Computed values

molybdenum monocarbide (P6_3/mmc, no. 194) (at p = 10 GPa) was studied in DFT (PBEsol), where its DOS within ~0.2 eV of EF equals 0.367 states/eV per atom and its mean Fermi velocity ⟨vF⟩ equals 3.695 10⁵ m/s.
Within DFT (PBEsol), Si5C4Ge (Cm, no. 8) ((001) plane strained biaxially by +0.8%) is found to have a DOS within ~0.2 eV of EF of 0.102 states/eV per atom and a mean biaxial stress (tension positive) of 2.588 GPa.
Within vdW-DF-cx, NiRuGe4 (R-3m, no. 166) is found to have a DOS within ~0.2 eV of EF of 0.485 states/eV per atom.
Al2Ni (P-3m1, no. 164) ((0001) plane strained biaxially by +1.5%) was studied in DFT (PBEsol), where its DOS within ~0.2 eV of EF equals 0.429 states/eV per atom, its strain energy equals 4.514 meV per atom and its mean biaxial stress (tension positive) equals 3.457 GPa.